compound; space group; case; functional; remark; result
NaSeO4; P-1, No. 2; cell parameters taken from NaSO4; DFT-HSE06; -; "mean nearest-neighbour distance 1.688 Å; average of the 3 shortest interatomic distances from the Se site 1.608 Å"
MnN2Se2; P-3m1, No. 164; (0001) plane strained biaxially by +3%, remaining dimensions unchanged; r2SCAN+rVV10; -; "mean nearest-neighbour distance 1.945 Å; shortest N–neighbor distance in the first coordination shell 1.108 Å; longest center-to-vertex distance in the N coordination polyhedron 1.108 Å"
LiNbO3-type ZnSnO3; -; (11-20) plane strained biaxially by +1.5%, remaining dimensions unchanged; DFT-HSE06; -; "mean nearest-neighbour distance 2.026 Å; shortest O–neighbor distance in the first coordination shell 2.015 Å; longest center-to-vertex distance in the O coordination polyhedron 2.384 Å"
Cd3Sn3Se5Te; C2/m, No. 12; cell parameters taken from Pb3Sn3Se5Te; DFT-r2SCAN; -; "mean nearest-neighbour distance 2.892 Å; average of the 6 shortest interatomic distances from the Cd site 3.089 Å"
Magnéli phase V9O17; -; +0.75% equibiaxial strain in (001); DFT-r2SCAN; doubtful: the cells may differ in a second way, such as a distortion that only some of them made, so their differences needn't come from the stated change; "mean nearest-neighbour distance 1.854 Å; shortest O–neighbor distance in the first coordination shell 1.731 Å; longest center-to-vertex distance in the O coordination polyhedron 2.125 Å"
Ni3AgPb2Bi; Cm; on the lattice of Ni3AgSn2Bi; DFT-r2SCAN; -; "mean nearest-neighbour distance 2.570 Å; average of the 5 shortest interatomic distances from the Pb site 2.650 Å"
CaPdSb; P6_3/mmc, No. 194; cell parameters taken from SrPdSb; DFT-r2SCAN; -; "mean nearest-neighbour distance 2.909 Å; average of the 12 shortest interatomic distances from the Ca site 3.488 Å"
CoCu3Pt4; P4/mmm, No. 123; cell parameters taken from CoCu3Al4; DFT-r2SCAN; -; "mean nearest-neighbour distance 2.530 Å; average of the 14 shortest interatomic distances from the Pt site 2.702 Å"
Cr4Fe2AlGa; Pmmn; -3% biaxial strain in the (010) plane, other dimensions held; DFT-r2SCAN; -; "mean nearest-neighbour distance 2.369 Å; shortest Ga–neighbor distance in the first coordination shell 2.389 Å; longest center-to-vertex distance in the Ga coordination polyhedron 2.771 Å"
Ti2CuAl2; I4mm; +2% biaxial strain in the (001) plane, other dimensions held; DFT-r2SCAN; -; "mean nearest-neighbour distance 2.702 Å; shortest Al–neighbor distance in the first coordination shell 2.548 Å; longest center-to-vertex distance in the Al coordination polyhedron 2.904 Å"
Al4Si3GeO14; R-3m; on the lattice of Sc4Si3GeO14; DFT-HSE06; -; "mean nearest-neighbour distance 1.855 Å; mean first-shell distance ⟨R⟩ for the Al site 2.213 Å"
PbWS2Se2; P-3m1, No. 164; cell parameters taken from SnWS2Se2; r2SCAN+rVV10; -; "mean nearest-neighbour distance 2.597 Å; average of the 6 shortest interatomic distances from the Pb site 2.622 Å"
Ni3CuAl6; P3m1; +0.75% shear strain between [1-100] and [0001]; DFT-r2SCAN; -; "mean nearest-neighbour distance 2.408 Å; shortest Cu–neighbor distance in the first coordination shell 2.478 Å; longest center-to-vertex distance in the Cu coordination polyhedron 2.731 Å"
CdGeCl6; R-3; on the lattice of CdSnCl6; DFT-HSE06; -; "mean nearest-neighbour distance 2.369 Å; average of the 6 shortest interatomic distances from the Ge site 2.320 Å"
Fe2Pd3; Cmcm, No. 63; +−+− spin arrangement; DFT-PBEsol; -; mean nearest-neighbour distance 2.628 Å
YLuC3N6; Cm, No. 8; cell parameters taken from YScC3N6; DFT-r2SCAN; -; "mean nearest-neighbour distance 1.411 Å; average of the 7 shortest interatomic distances from the Lu site 2.350 Å"